Simulation summary

Si(100)-(2×1), with one H on each dimer atom, etch step Br2(g) → Br (on its neighbour Si) + Br (on the site's own Si), with the surface's Si-Si parted (the first reaction of Br2 near the Si-Si back bond of (*Si)2(*SiH)SiH), 1.18 nm² cell / RPBE//r2SCAN+rVV10 (remark: not checked against measurements) / adsorption energy before reaction (negative if bound) 0.09 eV / reaction energy (from the separated reactants to the product) -1.71 eV